First-principles data

vdW-DF2 predicts that CsNdO2 (R-3m) (at 4 GPa) has a largest single-site spin moment (m_max) of 2.850 μB. AM05 predicts that Cu6AsN (Fm-3m) has a signed birefringence (nε − nω) of 0.000. MS0 predicts that SrCaCdAsSb (Cmc21) (uniaxial [100] strain of -1%) has an E_strained − E_unstrained of 0.768 meV atom⁻¹ and a stress along the uniaxial loading direction (positive for tension) of -0.797 GPa. PET-OMAD-S+D3(BJ) (machine-learned potential) gives Cd3Se2Te (C222) an enthalpy of formation of -0.40 eV atom⁻¹. r²SCAN predicts that Pb3Si2 (R-3m) has a theoretical density of 6.997 g/cc, a ⟨dNN⟩ of 2.623 angstrom, a lattice constant a of 4.471 angstrom, a lattice parameter c of 55.76 angstrom and an average of the 4 shortest interatomic distances from the Pb site of 2.820 angstrom. rVV10 predicts that VHfS4 (P-6m2) (remark: without LO-TO splitting) has a top zone-centre optical mode of 373 cm⁻¹. optB88-vdW gives Sb2O2Se (I4/mmm) (remark: without LO-TO splitting) a top zone-centre optical mode of 411 cm⁻¹. vdW-DF-cx gives SrCaAlNbO6 (F-43m) a me* of 0.82 m_0. HSE06 predicts that CuAu-ordered CuAlSe2 has a calculated lowest direct band-gap energy E_dir of 1.929 eV. In experiments on CuAlSe2 (chalcopyrite, I-42d), the band gap is 2.67 eV (298 K). SOGGA gives Zn6In2N (Fm-3m) (remark: without LO-TO splitting) a top zone-centre optical mode of 252 cm⁻¹. r²SCAN gives ScHf2N (Cmmm) (lattice fixed to that of ScTi2N) a density of states N(E) averaged over approximately EF ± 0.2 eV of 0.677 states/eV per atom, a Fermi velocity averaged over the Fermi surface of 3.994 10⁵ m/s, a free-carrier plasma energy averaged over all directions of 5.089 eV and a mean ρ0 × λ over crystal directions of 9.466 10⁻¹⁶ Ω m². HSE06 gives ZrIrPtAu (Pmmm) a cell volume per atom of 16.3 Å3/atom.